With r2SCAN shifted to the HSE06 gap, we obtain for cubic Sr2ZnRhO6 [Fm-3m, #225] a long-wavelength limit of the optical refractive index n∞ of 3.10, a high-frequency dielectric constant of 9.59, an index of refraction at 589 nm of 1.80, a photon energy hν at the 1 per micron onset of direct absorption of 1.12 eV, a calculated absorption onset relative to the band gap of 0.16 eV and a photon energy hν at the 10 per micron onset of direct absorption of 1.46 eV.

With DFT-r2SCAN, we obtain for La6CS5 [C2/m] (remark: metallic, and in good metals electrons carry most of the heat) a Pugh ratio (K/G) of 1.80, a longitudinal wave velocity of 5.11 km/s, a transverse sound velocity of 2.89 km/s, a mean sound speed of 3.21 km/s, a Debye temperature TD of 327 K and a lower limit of lattice thermal conductivity of 0.71 W m⁻¹ K⁻¹.

Calculations on monoclinic La3SnO [C2/m, #12] with r2SCAN+rVV10 yield a shear modulus μ of 23.4 GPa, a Young's modulus of 61.8 GPa, a negative ratio of transverse to axial strain of 0.32, a D_calc of 6.29 g/cm³, a B of 56.4 GPa and a universal elastic anisotropy index of 1.3.

Calculations on Mg2HfZrN4 [P2/m] with r2SCAN+SOC yield an energy separation of the spin-split valence bands of 0.00 meV, a k-linear spin-splitting coefficient of the valence band of 0.00 eV Å, a spin splitting ΔCB of 0.00 meV and a conduction-band spin-splitting coefficient α of 0.00 eV Å.